Calculated properties

When Ba₂AuN₂ (#15) is calculated with DFT-r2SCAN, the total spin moment M_spin with spin–orbit coupling (SOC) is 0.28 μB per formula unit.
When Ba₈AuZn₂ (#12) is calculated with DFT-r2SCAN, the total spin moment M_spin with spin–orbit coupling (SOC) is 0.84 μB per formula unit.
When Ba₅Pt (#51) is calculated with DFT-r2SCAN, the total spin moment M_spin with spin–orbit coupling (SOC) is 0.34 μB per formula unit.
We ran DFT-r2SCAN on Sc₁₂Pt₆In (#204) and found that its total spin moment M_spin with spin–orbit coupling (SOC) is 1.33 μB per formula unit.
When RuRh₇Pt₄ (#164) is calculated with DFT-r2SCAN, the total spin moment M_spin with spin–orbit coupling (SOC) is 1.17 μB per formula unit.
We ran DFT-r2SCAN on Hf₂V₃Ga₄ (#14) and found that its total spin moment M_spin with spin–orbit coupling (SOC) is 0.94 μB per formula unit.
We ran DFT-r2SCAN on Y2AuN (Cmcm) and found that its total spin moment M_spin with spin–orbit coupling (SOC) is 0.39 μB per formula unit.
We ran r²SCAN+U on RaMn3(PO4)3 (Imma) and found that its total spin moment M_spin with spin–orbit coupling (SOC) is 14.00 μB per formula unit.